Simulation summary

MnRh in No. 221 / DFT (PBEsol) / ΔH_f -0.08 eV per atom